Relaxed structures from a DFT study of N on O's site near the interface of amorphous Al2O3 on amorphous InGa3Zn2O8

They can include metastable forms and reference structures, such as a clean host or a free molecule. Learned potentials proposed many of the starting structures, and made any amorphous part.

A periodic cell (Al104Ga60In20NO315Zn40, charge +2, net moment 1 μB), relaxed in HSE06:
540
Lattice="11 11 0 -11 11 0 0 0 25.3497" pbc="T T T"
O -3.133 9.363 0.217
O 7.834 9.363 0.201
Ga -2.657 14.919 0.19
Ga -2.668 3.959 0.251
O 0.284 9.897 0.283
O 0.267 20.909 0.262
In 2.517 3.902 0.397
In 2.516 14.902 0.422
O 5.548 7.189 0.569
Zn 7.476 11.294 0.633
O -5.407 7.201 0.675
Zn -3.46 11.304 0.699
Zn -7.423 11.679 0.681
Zn 3.579 11.681 0.704
Ga -1.413 9.089 0.914
Ga -5.466 16.245 0.935
Ga 5.526 16.258 0.94
Ga -1.435 20.099 0.905
Ga 3.486 7.345 0.962
Ga 3.435 18.351 0.978
O -2.037 5.516 1.09
O 3.682 5.465 1.104
O -2.065 16.482 1.091
O 3.673 16.479 1.11
In 0.005 6.211 1.241
O 1.552 7.728 1.16
O -5.202 14.197 1.178
O 5.788 14.204 1.183
In -0.037 17.192 1.213
O 1.501 18.717 1.165
O -2.016 2.876 1.585
O -2.018 13.849 1.562
O 0.339 1.003 1.73
Zn -0.069 2.885 1.654
O -7.716 10.101 1.73
O 3.305 10.094 1.747
O 0.352 11.989 1.748
O -8.026 13.309 1.661
O 2.968 13.305 1.688
Zn -0.073 13.871 1.663
Zn -9.566 9.7 1.869
Zn 1.456 9.682 1.895
O -2.004 10.539 2.139
O 8.975 10.55 2.102
O -4.705 11.349 2.197
O 6.276 11.369 2.187
O 0.748 4.486 2.309
O -1.114 7.81 2.312
O 0.735 15.484 2.324
O -1.129 18.805 2.302
Ga -4.941 13.099 2.588
Ga 6.05 13.118 2.6
Zn -2.693 6.424 2.728
Zn -2.713 17.435 2.685
O -5.003 5.536 2.768
O -7.06 7.816 2.755
O 3.978 7.799 2.757
O -4.992 16.549 2.751
O 7.243 8.014 3.034
O -3.746 8.005 3.082
Ga -0.689 11.362 3.146
Ga 10.273 11.387 3.117
Zn -2.32 14.705 3.209
Zn -2.286 3.679 3.279
Ga -5.378 7.304 3.346
Ga 5.64 7.3 3.411
Ga -7.133 9.867 3.438
In 7.298 10.016 3.431
Ga -8.158 13.024 3.443
Ga 3.886 9.851 3.458
In -3.689 10.006 3.474
Ga 2.845 13.007 3.473
O 0.415 9.844 3.617
O 0.376 20.854 3.569
O 0.944 6.745 3.835
O -6.329 13.553 3.823
O 4.662 13.572 3.847
O -3.689 13.461 3.898
O 7.285 13.484 3.916
Zn -6.219 15.598 3.865
Zn 4.791 15.607 3.904
O 0.942 17.743 3.892
Ga -0.291 19.097 3.93
Ga 1.258 4.834 4.04
Ga -0.286 8.093 3.953
O 2.924 11.339 4.147
O -8.093 11.359 4.118
Ga 1.256 15.829 4.052
O -0.997 1.867 4.244
O -2.267 16.274 4.218
O -2.282 5.269 4.266
Zn 2.796 7.124 4.259
O -0.956 12.83 4.279
Zn 2.801 18.136 4.287
O -5.564 9.714 4.375
O 5.459 9.667 4.382
O 1.751 2.95 4.548
O 3.096 5.211 4.564
O 1.757 13.942 4.579
O 3.093 16.207 4.612
O -2.33 10.675 4.938
O 8.657 10.687 4.89
O -8.037 8.914 5.016
O 3.011 8.873 5.021
Zn -9.385 10.352 5.079
O 5.245 7.144 5.237
O -5.85 7.192 5.172
Zn 1.668 10.308 5.152
Ga -2.659 12.528 5.158
Ga 8.316 12.53 5.168
Ga -5.485 13.462 5.511
Ga 5.517 13.487 5.532
O -0.943 8.052 5.63
O -5.05 15.265 5.55
O 5.945 15.29 5.618
O -0.943 19.065 5.618
Zn -0.287 2.932 5.84
O 0.514 4.733 5.773
Zn -0.212 13.879 5.83
O 0.525 15.706 5.794
Ga -6.391 8.831 5.957
Ga 4.651 8.78 5.983
O 6.639 12.122 6.002
O -4.318 12.155 6.053
In -3.141 15.989 6.088
In -3.13 5.016 6.175
In 2.433 3.852 6.447
O -2.23 13.901 6.443
O -2.25 2.885 6.451
Zn 4.883 5.756 6.514
In 2.474 14.897 6.471
Zn 4.854 16.842 6.478
Zn -0.206 17.371 6.528
Zn -0.182 6.397 6.604
In -1.787 9.607 6.718
In 9.146 9.61 6.663
O -6.91 13.45 6.687
O 4.093 13.469 6.723
O 0.63 21.351 6.679
O 0.793 10.326 6.814
O -6.419 10.437 6.961
O 4.579 10.389 6.993
O 7.145 9.175 7.248
O -3.795 9.229 7.287
Ga -4.661 10.834 7.328
Ga 6.352 10.826 7.294
O 0.984 2.489 7.409
O -1.819 16.809 7.364
O -1.756 5.745 7.452
O 1.354 7.158 7.521
O 1.062 13.505 7.466
O 1.297 18.136 7.497
O 3.516 5.086 7.631
O -4.624 5.997 7.69
Zn -9.412 11.644 7.741
O 3.542 16.157 7.693
O 4.314 7.995 7.808
O -6.704 8.061 7.793
O -4.588 16.773 7.758
Ga 0.894 19.84 7.775
Zn 1.663 11.663 7.853
Ga 0.997 8.839 7.966
O -1.923 11.346 8.03
O 8.924 11.313 7.982
Ga -6.494 12.975 8.394
Ga 4.534 12.973 8.424
In -2.844 13.227 8.381
O -0.79 8.937 8.517
In 8.164 13.265 8.45
O -0.84 20.017 8.528
O -4.786 12.225 8.625
O 6.221 12.206 8.599
Zn 2.899 17.767 8.633
Zn 2.868 6.585 8.672
Ga 3.979 9.74 8.684
Ga -7.065 9.809 8.656
In 6.226 7.761 8.777
In -4.727 7.855 8.791
O -8.886 9.568 8.893
O -7.763 11.781 8.873
O 3.301 11.752 8.933
Ga 5.676 15.875 9.07
Zn -2.076 16.221 9.132
Ga 0.466 2.759 9.206
O -3.713 4.005 9.199
O 2.202 9.516 9.165
Ga 0.486 13.76 9.228
Ga -5.25 15.758 9.223
Zn -2.061 5.194 9.259
O -1.218 14.302 9.385
O -1.243 3.26 9.493
O -3.618 14.898 9.511
O 0.35 0.878 9.648
O -5.444 9.746 9.607
O -6.402 14.31 9.646
O 4.585 14.383 9.6
O 5.557 9.691 9.701
Ga 9.719 10.908 9.66
Ga -1.245 11 9.746
O 0.425 11.933 9.807
O 1.717 3.917 9.851
O -3.11 18.307 9.906
Ga -1.411 18.957 9.93
O -5.991 6.338 10.001
O -3.102 7.275 9.957
Ga -1.411 7.965 9.953
O 1.624 15.001 9.996
O 5.173 6.257 10.064
O -0.773 17.285 10.236
O -0.734 6.318 10.354
Zn -8.985 11.098 10.353
Zn 6.503 11.307 10.402
Zn -4.639 11.301 10.518
O 8.376 12.03 10.462
O -2.689 12.084 10.483
O 2.529 6.659 10.597
Zn 2.288 11.094 10.555
O 2.243 18.024 10.618
Ga 3.224 14.44 10.819
Ga 3.175 3.338 10.85
O -1.228 9.561 10.957
O -1.18 20.502 11.001
In 0.873 16.569 11.144
In 0.933 5.473 11.192
O -7.945 9.853 11.348
In -2.221 13.941 11.326
O 2.568 12.882 11.514
In -1.798 2.626 11.617
O -8.479 12.749 11.571
Ga 4.13 6.473 11.66
Zn -3.438 17.477 11.658
Zn -3.046 6.416 11.813
Ga -6.458 6.462 11.782
O 3.208 9.944 11.804
Ga 2.261 19.36 11.933
O 0.045 3.537 11.96
O 5.634 12.08 11.959
O 3.633 15.766 12.034
O 3.66 4.603 12.086
O -5.569 12.037 12.069
O -0.31 14.181 12.125
O -2.689 4.521 12.166
O -2.813 15.704 12.193
O 5.871 7.057 12.405
Ga 0.964 12.827 12.398
O -4.829 6.995 12.453
Zn -7.253 11.213 12.54
Zn 4.789 10.482 12.588
O -0.678 1.101 12.83
Ga 1.117 1.534 12.832
Ga -0.974 9.314 12.812
N 0.453 11.019 12.831
Ga -1.179 20.118 12.832
O 0.601 19.252 12.93
O -7.45 7.517 12.993
O -2.411 8.022 12.965
Ga 2.387 8.887 13.009
O -2.628 18.957 12.952
O 3.401 7.351 13.183
O 0.622 8.29 13.176
O 0.504 16.523 13.184
O 0.69 5.594 13.306
Ga 6.254 12.951 13.405
O -8.99 11.046 13.53
Ga -4.639 12.726 13.47
O -2.766 12.81 13.489
Ga 6.635 8.181 13.619
Ga -4.171 8.317 13.6
O 8.087 13.155 13.627
Al 0.074 4.02 13.672
O 1.411 10.763 13.722
O -4.827 14.565 13.72
O 6.05 14.742 13.656
Al -3.108 4.137 13.835
O 6.205 10.002 13.84
Al 0.004 14.961 13.844
Zn -6.704 15.178 13.8
Zn 4.175 15.195 13.758
Al -3.192 15.29 13.846
O -4.477 10.088 13.899
O 1.243 13.689 13.965
O 1.272 2.814 14.108
Al 0.64 17.966 14.187
Al 0.692 6.951 14.356
O 9.683 10.037 14.421
O -1.396 10.132 14.459
O -1.415 4.046 14.621
Ga 9.424 11.965 14.564
O -1.595 15 14.629
O -3.474 5.616 14.826
Al -7.257 7.498 14.838
O 3.118 9.228 14.783
Ga -1.763 11.93 14.841
O -3.546 16.735 14.819
Al 3.704 7.487 15.048
O 4.221 16.72 15.033
O 4.223 5.693 15.14
O -5.185 7.629 15.138
O -7.624 9.278 15.141
O 5.454 12.419 15.065
O 2.058 17.743 15.143
O 5.754 7.637 15.211
Al -8.968 10.459 15.168
O -5.46 12.369 15.161
O -0.712 7.231 15.35
O -0.703 18.265 15.267
O 2.043 6.709 15.423
Al 6.291 10.875 15.408
O 3.259 14.45 15.443
O 3.346 3.4 15.478
Al 1.998 10.373 15.512
Al -4.613 10.825 15.454
Al -5.103 5.809 15.639
Al 1.437 13.518 15.736
Al -5.13 16.819 15.739
Al -2.252 6.475 15.837
Al -1.102 8.962 15.787
O 0.757 15.274 15.751
Al 2.499 16.118 15.809
Al -2.247 17.524 15.794
O -0.485 1.869 15.895
Al 1.421 2.461 15.866
Al 2.57 5.034 15.907
O 7.945 11.346 15.871
O -0.521 12.912 15.884
Al -1.022 19.999 15.9
O 2.28 12.013 15.997
O 0.677 20.646 16.037
O -2.715 8.233 16.148
O -3.032 11.337 16.092
O -8.698 11.94 16.064
O -2.702 19.255 16.131
O 0.869 4.22 16.167
O 0.516 9.632 16.189
Al -6.192 13.687 16.206
Al 4.755 13.732 16.154
Al -1.142 3.543 16.405
Al -1.203 14.565 16.416
O -5.14 15.124 16.519
O 5.821 15.131 16.488
O -5.296 9.765 16.633
O 5.621 9.787 16.606
Al -4.384 8.209 16.803
Al 6.636 8.259 16.762
Al -6.953 9.299 16.805
O 8.128 13.836 16.939
O -2.01 16.174 16.945
O -1.977 5.137 16.981
O -6.976 7.578 16.993
O 3.964 7.686 17.049
O -2.873 13.837 17.036
O -4.238 6.365 17.194
O -4.269 17.401 17.235
Al -3.649 4.368 17.381
O 2.774 10.169 17.372
Al -3.644 15.384 17.422
Al 7.999 12.171 17.462
Al 4.244 9.316 17.606
Al -3.024 12.202 17.636
O 4.346 12.936 17.634
O 2.561 16.275 17.556
O 2.703 5.211 17.654
O -8.113 10.177 17.659
O -6.63 12.921 17.692
O 1.569 13.593 17.733
O 1.592 2.483 17.828
Al 1.148 20.602 17.783
Al 1.022 9.575 17.91
Al -8.264 12.001 17.937
Al 2.683 12.063 17.872
Al 2.817 6.882 18.142
Al 2.874 17.926 18.144
O -0.745 20.099 18.131
O -0.633 3.439 18.236
Al 1.209 4.301 18.239
O -0.624 14.484 18.207
O 1.442 18.934 18.227
O 1.446 7.937 18.334
O -0.724 9.097 18.407
O -4.436 11.57 18.435
O 6.585 11.583 18.353
O 9.431 11.807 18.433
Al 1.235 15.333 18.373
O -4.092 8.495 18.539
O 6.867 8.535 18.504
Al -0.015 1.783 18.572
O 0.19 5.728 18.599
O -10.079 11.168 18.623
O 0.968 11.243 18.592
O -1.57 11.832 18.555
Al -0.02 12.82 18.558
O 0.166 16.731 18.593
Al -1.459 5.025 18.965
Al -3.697 6.785 18.979
Al -1.476 16.066 18.991
Al -3.69 17.827 18.97
Al -0.192 18.439 18.976
O -3.453 4.719 19.105
O -1.96 6.804 19.127
Al -0.226 7.411 19.057
O -3.424 15.769 19.123
O -1.952 17.865 19.105
Al 5.194 12.517 19.19
Al 9.577 10.282 19.34
Al -5.83 12.507 19.257
O 4.621 9.351 19.372
Al -4.582 9.986 19.511
Al 6.462 9.998 19.546
Al -1.488 10.286 19.462
O -6.269 9.323 19.619
O 3.424 11.88 19.585
O 3.537 6.769 19.747
O -7.566 11.902 19.69
O 3.516 17.757 19.753
O 1.923 4.241 20.047
O -4.999 6.383 20.11
O 6.027 6.415 20.121
O -4.952 13.858 20.143
O 1.955 15.252 20.07
O 8.091 10.214 20.228
O 6.022 13.814 20.181
O 0.524 1.874 20.283
O -2.98 10.141 20.297
O 0.555 12.93 20.256
Al 4.921 7.779 20.547
Al -9.934 11.134 20.499
Al 1.049 11.19 20.511
Al 6.196 15.627 20.534
Al -4.798 15.653 20.541
Al -6.049 7.798 20.601
O -8.838 9.719 20.617
O 2.133 9.754 20.566
O 5.641 11.366 20.589
O -1.129 4.694 20.694
Al -7.162 10.435 20.703
Al 3.828 10.476 20.69
O -5.283 11.417 20.692
O -1.141 15.688 20.696
O 0.251 18.476 20.689
Al 3.007 5.452 20.789
O 0.214 7.455 20.77
Al 3.013 16.49 20.84
O -0.475 21.307 20.793
O -0.5 10.401 20.863
Al 1.393 3.021 21.222
O 6.289 8.821 21.182
Al 1.384 14.051 21.261
O 4.43 4.543 21.351
O 4.432 15.571 21.387
Al 1.773 8.158 21.532
O -4.672 8.628 21.481
Al 6.646 12.681 21.549
Al -4.356 12.761 21.498
Al 1.78 19.145 21.545
Al 0.153 5.772 21.582
Al 0.116 16.821 21.564
O 3.693 8.313 21.793
O 1.929 6.272 21.917
O -7.336 8.181 21.865
Al -3.314 9.559 21.934
Al 7.672 9.663 21.864
O 8.319 13.37 21.949
O 1.875 17.251 21.939
O -3.757 4.877 22.033
O -2.679 13.321 21.969
O -3.745 15.846 22.025
Al -2.092 4.212 22.099
Al -2.071 15.176 22.14
O -8.242 13.42 22.238
O -9.927 11.395 22.294
O 1.084 11.435 22.302
O 2.755 13.459 22.256
O 0.555 4.005 22.394
O 0.499 15.003 22.403
O -7.041 10.897 22.514
O 3.941 10.954 22.49
Al -0.297 10.195 22.641
Al -6.799 14.352 22.643
Al -0.321 21.205 22.605
O -1.818 9.028 22.734
O 7.048 11.139 22.724
Al 4.208 14.377 22.668
O -1.879 20.099 22.723
O -5.312 13.419 22.846
O -1.15 17.045 22.78
O -1.13 5.931 22.853
O -3.819 11.096 22.866
O 5.676 13.424 22.859
O 0.911 8.851 23.041
O 0.852 19.824 23.037
Al -8.456 11.812 23.051
Al 2.541 11.855 23.075
O 5.098 6.459 23.191
Al -4.372 5.783 23.428
O -5.941 6.398 23.397
Al 4.267 7.936 23.412
Al -4.368 16.774 23.403
Al -6.726 7.919 23.47
Al -5.561 10.82 23.521
Al 5.418 10.849 23.496
Al -2.481 12.366 23.472
Al -1.685 18.5 23.527
Al -1.663 7.439 23.555
Al 8.748 12.747 23.564
O -1.675 3.59 23.91
O -0.99 11.472 23.903
O 10.038 11.559 23.9
O -1.687 14.742 23.919
O -3.356 7.125 23.999
O 5.496 9.146 23.988
O -3.375 18.142 23.955
Al 0.096 4 24.055
O -5.52 9.141 24.087
Al 0.075 14.966 24.073
O -6.902 14.489 24.398
O 4.094 14.473 24.426
O 2.976 8.031 24.594
O -8.048 8.052 24.627
O -8.854 11.566 24.707
O 2.149 11.559 24.723
O -4.297 4.617 24.82
Al 1.146 8.401 24.778
Al -5.258 13.584 24.76
Al 5.744 13.577 24.768
O -4.329 15.619 24.8
Al 1.112 19.405 24.775
O 5.169 11.839 24.928
O -5.836 11.856 24.916
O -3.436 12.92 24.862
O 7.555 12.932 24.863
O 0.965 5.182 24.996
O -0.64 7.708 24.979
Al -4.348 8.203 25.043
Al 6.635 8.212 24.992
O 0.96 16.151 25.006
O -0.688 18.726 24.979
O 0.581 2.629 25.063
O 0.557 13.594 25.069
Al 0.445 0.772 25.228
Al 0.439 11.755 25.246
